- am-InGaZnO₄, O atom (bonded to 1 In and 3 Zn; 3.63 Å from the defect) at interstitial H (charge +1; as a hydroxyl; nearest metals Ga at 2.4 Å, In at 2.5 Å, In at 2.7 Å, In at 2.9 Å and In at 3.0 Å): r2SCAN (remark: such values missed their lab check; a learned potential made the glass; the sign means little, as η is near 1) electric quadrupole coupling constant C_Q of the O-17 nucleus -2.43 MHz, η (EFG) 0.95